Formula	Symmetry	Case	Theory	Remark	Longitudinal speed of sound in a polycrystal [km/s]	Transverse speed of sound in a polycrystal [km/s]	Elastic Debye temperature [K]
ordered MnAl0.5In0.5	P4/mmm	-	r²SCAN	-	4.926	2.952	384.8
BaYPd4	F-43m	-	PET-OMAD-S (machine-learned potential)	-	3.876	1.717	214.8
TiCoPtZn	F-43m	-	PET-OMat-S (machine-learned potential)	not the ground state	4.534	1.893	264.8
CMn2	P-3m1	-	PBEsol	-	6.677	3.572	561.3
Cr3Fe	Pm-3n	-	MEAM (force field)	-	6.655	3.630	519.6
Cd2IrO4	P2/m	constrained to the Mn2IrO4 lattice	r²SCAN	-	5.218	2.059	311.1
PaRu2In	Fm-3m	-	PET-MAD-S 1.6 (machine-learned potential)	-	4.223	1.979	252.8
TaZnAl2	I-4m2	-	HSE12s	-	5.678	3.402	447.9